DFT results

At the DFT-r2SCAN level, a (100)-oriented surface of Ni5Ge [C2/m, no. 12] (terminated by a half layer of NiGe, with 2 Ni beneath) shows a site-projected magnetic moment of the outermost Ni atoms of 0.64 μ_B.
At the DFT-r2SCAN level, a neutral Ba vacancy in BaPdGe [P213] (Ba-rich) shows a defect formation energy without geometry optimisation of 3.50 eV and a ΔM_net of 0.0 μ_B.
At the r2SCAN+rVV10 with HSE06 band edges level, substitutional Mg on the Al site (Mg_Al) in Al2Ag2Te3S [C2, no. 5] (in the growth that favours it most) shows a formation energy with the Fermi level at midgap of 0.51 eV.
At the DFT-r2SCAN level, N on O's site next to N on O's site in anatase TiO2 [I41/amd] (remark: a level of N_O–N_O may be missing) shows a charge-state transition level (+4/+2) referenced to the VBM of 1.79 eV and a charge-state transition level (+2/-2) referenced to the VBM of 2.16 eV.
According to DFT-HSE06, a random alloy of Mg2.25Sn0.75N2 [Ia-3] (remark: The cell didn't keep the structure that is given, since its atoms moved up to 1.9 Å from their sites and it was strained by 6%, so its values are those of a distorted form) has a calculated bandgap energy of 1.2 eV.
According to DFT-r2SCAN, a (001)-oriented surface of RuLaBN [P4/nmm, no. 129] (N-terminated, with La beneath) has a workfunction of 2.1 eV.
According to r2SCAN+rVV10, RhRuBa2Ge2 [P-4m2, no. 115] has a calculated electronic band gap of a single layer of 0.00 eV.
According to r2SCAN with HSE06 band edges, substitutional O on the S site (O_S) in In4Bi3S10 [P-1, no. 2] (site 2i at 0.38 0.38 0.48, in the growth that favours it most) (remark: further charges may be stable) has a formation energy with the Fermi level at midgap of 0.68 eV.
According to DFT-HSE06, the Nb-vacancy pair (Nb_Hf–Va_O) in monoclinic hafnium dioxide [P21/c, no. 14] has a total magnetization for charge state q = +3 of 0 μ_B, a total magnetization for charge state q = +2 of 1 μ_B, a total magnetization for charge state q = +1 of 0 μ_B, a total magnetization for charge state q = 0 of 1 μ_B, a total magnetization for charge state q = -1 of 2 μ_B and a total magnetization for charge state q = -2 of 1 μ_B.
According to DFT-HSE06, the Mg-Sr pair (Mg_Hf–Sr_Hf) in ordered Hf0.5Zr0.5O2 [Pc, no. 7] (an ordered alloy) (remark: the host may rearrange around Mg_Hf–Sr_Hf(-2)) has a binding energy ((Mg_Hf-Sr_Hf)^{-2} from Mg_Hf^{-2} + Sr_Hf^{0}, energy cost of separating the pair) of 1.18 eV.
At the r2SCAN+rVV10 with HSE06 band edges level, a vacant Cu site (Va_Cu) in SnCuLa3Se7 [P63, no. 173] (remark: further charges may be stable) shows a charge-state transition level (0/-1) referenced to the VBM of 0.16 eV and a charge-state transition level (0/-1) under the CBM of 2.02 eV.
At the DFT-r2SCAN level, a (110)-oriented surface of rutile-type tantalum dioxide (O-terminated, with Ta2O2 beneath) shows an isotropic part of the surface stress tensor (positive for tension) of -0.2 N/m.
At the DFT-r2SCAN level, alpha-Sr2CuB2O6 shows a net spin moment of 0.1 μB per atom.
According to DFT-HSE06, O vacancy in SrMoO4 [P21/c] (site 4e at 0.12 0.65 0.61) has a charge-state transition level (+2/+1) referenced to the VBM of 3.89 eV, a charge-state transition level (+2/+1) under the CBM of 1.85 eV, a charge-state transition level (+1/0) referenced to the VBM of 4.16 eV, a charge-state transition level (+1/0) under the CBM of 1.59 eV, a charge-state transition level (0/-1) referenced to the VBM of 5.37 eV and a charge-state transition level (0/-1) under the CBM of 0.37 eV.
According to DD-RSH-CAM, a N-on-Al antisite defect (N_Al) in ordered Ga0.75Al0.25N [P-43m, no. 215] has a charge-state transition level (+2/+1) referenced to the VBM of 1.43 eV, a charge-state transition level (+2/+1) under the CBM of 2.71 eV, a charge-state transition level (+1/0) referenced to the VBM of 2.70 eV, a charge-state transition level (+1/0) under the CBM of 1.44 eV, a charge-state transition level (0/-1) referenced to the VBM of 2.82 eV and a charge-state transition level (0/-1) under the CBM of 1.32 eV.
When ZnO (P63mc) is measured, the defect level above the valence band is 200 meV (for Ag, acceptor, approximate) and the defect level below the conduction band is 0.23 eV (for Ag, acceptor, on Zn site). At the DD-RSH-CAM level, substitutional Ag on the Zn site (Ag_Zn) in zinc(II) oxide shows a charge-state transition level (+1/0) referenced to the VBM of 1.26 eV, a charge-state transition level (+1/0) under the CBM of 2.67 eV, a charge-state transition level (0/-1) referenced to the VBM of 2.04 eV and a charge-state transition level (0/-1) under the CBM of 1.88 eV.
According to DFT-r2SCAN, a (210)-oriented surface of FeReP [Pnma, no. 62] (P-terminated, with Re beneath) has a surface relaxation Δz of the outer P atoms (relative to the slab center, outward positive) of -0.04 Å.
According to DFT-r2SCAN, a (101)-oriented surface of ZnBa2Ge2O7 [P-421m, no. 113] (terminated by O (out of GeO), with Ba, 2 O, Ge (out of GeO) and ZnO beneath, from the bulk band edges) has an ionisation energy of 5.8 eV.
According to r2SCAN+rVV10, a (010)-oriented surface of γ-selenium(IV) oxide (O-terminated, with SeO (out of SeO3), 2 O (out of SeO3), Se, O, Se, 2 O and SeO beneath) has a surface relaxation Δz of the outer O atoms (relative to the slab center, outward positive) of 0.02 Å.
According to DFT-r2SCAN, a (110)-oriented surface of Al16Ir7Ti6 [Fm-3m, no. 225] (Ti2Ir3Al8-terminated, with Ti2Al2 beneath) has a workfunction of 4.6 eV.
According to r2SCAN+rVV10, a (0001)-oriented surface of Nb2Cs3Br9 [P63/mmc, no. 194] (Cs-terminated, with 3 Br beneath) has a surface relaxation Δz of the outer Cs atoms (relative to the slab center, outward positive) of -0.11 Å.
At the r2SCAN with HSE06 band edges level, a Sn-on-Be antisite defect (Sn_Be) in SnBeP2 [I-42d, no. 122] (in the growth that favours it most) (remark: further charges may be stable) shows an E_form at the VBM (q = +2) of -0.55 eV, an E_form at the VBM (q = +1) of 0.95 eV and an E_form at the VBM (q = 0) of 2.56 eV.
According to r2SCAN+rVV10 with HSE06 band edges, substitutional F on the Se site (F_Se) in SbSe2 [C2/m, no. 12] (site 4i at 0.35 0 0.4) has a charge-state transition level (+1/-1) referenced to the VBM of 1.06 eV and a charge-state transition level (+1/-1) under the CBM of 0.15 eV.
At the r2SCAN with HSE06 band edges level, Pm on Mg's site in MgHf2O5 [Cmcm] shows a non-4f unpaired-electron count for net charge +1 of 0.00, a non-4f unpaired-electron count for net charge 0 of 1, a non-4f unpaired-electron count for net charge -1 of 0.00, a non-4f unpaired-electron count for net charge -2 of 1 and a non-4f unpaired-electron count for net charge -3 of 0.00.
At the DFT-r2SCAN level, a (110)-oriented surface of ordered Cd0.5Zn0.5O [Pna21, no. 33] (CdO-terminated, with CdO beneath, from the bulk band edges) shows an electron affinity of 5.1 eV.
According to r2SCAN+rVV10, a (0001)-oriented surface of Mo2WSe2S4 [P3m1, no. 156] (S-terminated, with W, S and S beneath, from the bulk band edges) has an electron affinity of 4.6 eV.
According to r2SCAN+rVV10, the random-alloy phase of Ta0.5W0.5Se2 [P63/mmc, no. 194] has a site-averaged size of the atomic-sphere spin moment on tantalum of 0.06 μ_B and a site-averaged size of the atomic-sphere spin moment on tungsten of 0.11 μ_B.
At the r2SCAN+rVV10 level, In2CdGeAs4 [I-42m, no. 121] shows a volume of 27 Å3/atom.
According to r2SCAN+rVV10 with HSE06 band edges, substitutional Al on the Ge site (Al_Ge) in chalcopyrite MgGeSb2 (in the growth that favours it most) has a formation energy with the Fermi level at midgap of -0.08 eV.
At the r2SCAN with HSE06 band edges level, substitutional N on the O site (N_O) in ScGeSbO6 [P42nm, no. 102] (site 4c at 0.18 0.18 0.49) shows a charge-state transition level (0/-1) referenced to the VBM of 2.15 eV and a charge-state transition level (0/-1) under the CBM of 1.64 eV.
At the DFT-r2SCAN level, NpH2 [Fm-3m] shows a volume of 13 Å3/atom.
At the DFT-r2SCAN level, the (01-12) surface of ZnIrF6 [R-3] (ending in F over 2 F, from the bulk band edges) shows an electron affinity of 7.2 eV.